Calculated properties

Calculations on Ba3Mg2Ag4Zn2 [P-3m1] with DFT-r2SCAN yield a mean Bader atomic volume of barium of 30.2 Å3, a mean Bader atomic volume of magnesium of 12.1 Å3, a mean Bader atomic volume of silver of 39.2 Å3 and a mean Bader atomic volume of zinc of 25.5 Å3. Calculations on KSbO₂ [C2/c] with DFT-r2SCAN yield an elastic stiffness C11 of 57.8 GPa, an elastic stiffness C12 of 19.4 GPa, an elastic stiffness C13 of 36.4 GPa, an elastic stiffness C22 of 23.7 GPa, an elastic stiffness C23 of 23.0 GPa and an elastic stiffness C33 of 110 GPa. With DFT-r2SCAN, we obtain for Li₂ScInO₄ [P2/m] an electron effective mass in a direction tilted 6 degrees from the c axis of 0.38 m_e, a b-axis electron effective mass of 0.44 m_e and an effective mass of electrons at an angle of 6° to the normal of the (100) plane of 0.73 m_e. With r2SCAN+rVV10, we obtain for Be2I3Cl [Cm] a cell volume per atom of 32.2 Å³/atom. With DFT-r2SCAN, we obtain for FeCoP [P-62m] an absorption cross section per particle volume (C_abs/V) for a small sphere immersed in water, 400 to 700 nm of 11 μm²/μm³ and an absorption cross section per particle volume (C_abs/V) for a small sphere immersed in water, 700 to 1350 nm of 4.1 μm²/μm³. Calculations on Sc2Rh4Ir2C [I4/mmm] with DFT-r2SCAN yield an unscreened plasma energy of the conduction electrons of 5.10 eV, a minimum unscreened plasma energy over polarizations of 5.01 eV, a lowest-energy plasmon of 20.90 eV, a percentage of solar radiation absorbed by an opaque slab of 42 %, a visible light transmission (VLT) through a 10 nm film of 17 % and a width of the energy range where the principal components of Re ε differ in sign of 0.00 eV. With DFT-r2SCAN, we obtain for Ni5Pt6Sb [Immm] a Drude plasma frequency of 4.39 eV, a square root of the mean-square Fermi velocity of 3.59 ×10⁵ m/s, a product of electrical resistivity ρ and carrier mean free path λ of 12.2 ×10⁻¹⁶ Ω m², a min. plasma freq. of 3.99 eV, a largest principal plasma frequency of 5.03 eV and a best-axis ρλ of 10.7 ×10⁻¹⁶ Ω m². Calculations on HfTaN [P3m1] with DFT-r2SCAN yield an ε″ (interband, 0.5 eV) of 32, an ε″ (interband, 0.75 eV) of 36, an ε″ (interband, 1 eV) of 38, an ε″ (interband, 1.25 eV) of 31, an ε″ (interband, 1.5 eV) of 27 and an ε″ (interband, 2 eV) of 19. Calculations on MgRuSi [Fmmm] with DFT-r2SCAN yield an ε″ (interband, 0.5 eV) of 51, an ε″ (interband, 0.75 eV) of 43, an ε″ (interband, 1 eV) of 13, an ε″ (interband, 1.25 eV) of 7.1, an ε″ (interband, 1.5 eV) of 7.5 and an ε″ (interband, 2 eV) of 8.1. With r2SCAN+rVV10 shifted to the HSE06 gap, we obtain for K₂MgTe₂ [Ibam] an index of refraction for a-polarized light (589 nm) of 2.19, a RI at 589 nm (along b) of 2.18 and an index of refraction along c at a wavelength of 589 nm of 2.23. Calculations on Ba₂Pt₄AgAs₃ [P4̄m2] with DFT-r2SCAN yield a product of resistivity and electron mean free path along the least favourable axis of 28.1 ×10⁻¹⁶ Ω m². With DFT-r2SCAN, we obtain for Ag₂TeS₃ [C2/c] a silver 4d density of states at the Fermi energy per eV per silver atom of 0.017, a tellurium 5s density of states at the Fermi energy per eV per tellurium atom of 0.009, a tellurium 5p density of states at the Fermi energy per eV per tellurium atom of 0.033 and a sulfur 3p density of states at the Fermi energy per eV per sulfur atom of 0.037. Calculations on NiAlSi [Pnma] with DFT-r2SCAN yield a cell volume per atom of 13.8 Å³/atom. With DFT-r2SCAN, we obtain for Pt₃CuB [C2/m] a color coordinate L* of 81, an a* value of -1, a colour coordinate b* of 10 and a metric chroma C*ab of 10. Calculations on CaMnB₂O₅ [P2₁/c] with r2SCAN+U yield a K/μ of 2.34, a speed of longitudinal sound waves of 7.04 km s⁻¹, a transverse sound velocity of 3.67 km s⁻¹, an average acoustic velocity of 4.11 km s⁻¹, a Debye temperature θD of 553 K and a theoretical minimum κL of 1.6 W/(m K). Calculations on Ba₂Pd₂Ga [Fdd2] with DFT-r2SCAN yield a cell volume per atom of 26.8 Å³/atom. With DFT-r2SCAN, we obtain for RuRh₅Pt₂ [I4/mmm] a first-neighbor distance r(Rh–Rh) of 2.66 Å, a closest Ru–Rh contact distance of 2.66 Å and a first-neighbor distance r(Pt–Pt) of 2.70 Å. Calculations on Ca₂Y₃Se₆ [C2/m] with r2SCAN+rVV10 yield a main component Vzz of the EFG tensor at Ca of -0.15 ×10²¹ V/m², an EFG asymmetry parameter η at the Ca site of 0.25, a magnitude of CQ(Ca) of 0.149 MHz and a highest ν_NQR(Ca) of 0.032 MHz. Calculations on LiGaMo₂O₈ [P1̄] with DFT-r2SCAN yield an energy separation ΔE to the next valence band of 0.05 eV. Calculations on AgPF₆ [R3̄] with DFT-HSE06 yield a theoretical energy band gap of 5.67 eV. With DFT-r2SCAN, we obtain for Na₄PuMo₄O₁₆ [I4₁/a] an energy above the convex hull of 0.0 meV atom⁻¹, an atomization energy per atom of 5.40 eV/atom, a mass per unit volume of 4.33 g/cm^3 and a formation energy per atom including spin-orbit coupling of -2.381 eV/atom. Calculations on C₂₅H₂₅BrO₅ [P1] with r2SCAN+rVV10 shifted to the HSE06 gap yield a static refractive index n(0) of 1.71, an optical dielectric constant of 2.91, an index of refraction at 589 nm of 1.75, an optical anisotropy Δn in the long-wavelength limit of 0.186, a 589 nm birefringence of 0.212 and an Abbe value of 24. With DFT-r2SCAN, we obtain for Sr-åkermanite (Sr₂MgSi₂O₇) [P4̄2₁m] an energy separation ΔE to the next valence band of 0.00 eV. With DFT-r2SCAN, we obtain for Sr₅Cd₄In [P4/mmm] a strontium 4d density of states at the Fermi energy per eV per strontium atom of 0.72, a cadmium 4d density of states at the Fermi energy per eV per cadmium atom of 0.006, an indium 5s density of states at the Fermi energy per eV per indium atom of 0.039 and an indium 5p density of states at the Fermi energy per eV per indium atom of 0.66. With DFT-r2SCAN, we obtain for Zr3NiPtAuZn3 [P-6] an absorption cross section per particle volume (C_abs/V) for a small sphere immersed in water, 400 to 700 nm of 14 μm²/μm³ and an absorption cross section per particle volume (C_abs/V) for a small sphere immersed in water, 700 to 1350 nm of 4.8 μm²/μm³. Calculations on WCrPt₆ [P4/mmm] with DFT-r2SCAN yield a real part of the dielectric constant at a wavelength of 633 nm of 1.0 and a dielectric loss factor ε″ at 633 nm wavelength of 30. Calculations on PbYAgF₆ [P3̄1c] with r2SCAN+SOC yield a spin splitting ΔEVB of 0.00 meV, a k-linear spin-splitting coefficient of the valence band of 0.00 eV Å, a magnitude of the conduction-band spin splitting of 0.00 meV and a spin-splitting coefficient α for conduction electrons of 0.00 eV Å. With DFT-r2SCAN, we obtain for LaMgNiGa₂ [Imm2] a reflectivity at 450 nm of 53 %, a reflectivity at 550 nm of 52 %, a reflectivity at 633 nm of 53 % and a reflectivity at 650 nm of 53 %. With r2SCAN+U+rVV10, we obtain for CuRe₂(NH₃)₄O₈ [P1̄] a magnitude of CQ(Re) of 411 MHz and a highest ν_NQR(Re) of 121 MHz. Calculations on Nb₄W₃Mo [Pmmm] with DFT-r2SCAN yield a density of states at the Fermi level of 0.58 per eV per atom. With DFT-r2SCAN, we obtain for Ni₄AlGe₃ [Cm] a real part of the dielectric constant at a wavelength of 633 nm of -0.82 and a dielectric loss factor ε″ at 633 nm wavelength of 18. Calculations on Hf₂CrFe₃ [R3̄m] with DFT-r2SCAN yield a magnitude of the spin contribution to the chromium magnetic moment in the presence of SOC of 1.72 μ_B and a magnitude of the spin contribution to the iron magnetic moment in the presence of SOC of 2.28 μ_B.